monoclinic hafnium oxide, In_Hf–F_O center, q = -2, 3-fold coordinated O site, host O–Hf bond lengths 2.04–2.14 Å by r²SCAN → Bader charge of Hf (mean over 2 atoms 2.2 Å from the defect's centre) 2.56 e, Bader charge of O (one atom 2.5 Å from the defect's centre) -1.26 e, Bader charge of O (mean over 2 atoms 2.7 Å from the defect's centre) -1.35 e, Bader charge of O (mean over 2 atoms 2.8 Å from the defect's centre) -1.31 e, Bader charge of O (one atom 2.9 Å from the defect's centre) -1.26 e, Bader charge of O (one atom 3.0 Å from the defect's centre) -1.32 e
the gas-phase protolysis AlFI2 + HI → AlI3 + HF by transition-state theory with Eckart tunneling on PBE0-D3(BJ)//ωB97X-D3(BJ) (remark: the same calculation in ωB97M-V missed its lab check on rates) → log10 of the rate constant in cm³ molecule⁻¹ s⁻¹ (100 °C, high-pressure limit) -13.5, log10 of the rate constant in cm³ molecule⁻¹ s⁻¹ (200 °C, high-pressure limit) -13.2, log10 of the rate constant in cm³ molecule⁻¹ s⁻¹ (300 °C, high-pressure limit) -13.2, log10 of the rate constant in cm³ molecule⁻¹ s⁻¹ (400 °C, high-pressure limit) -13.2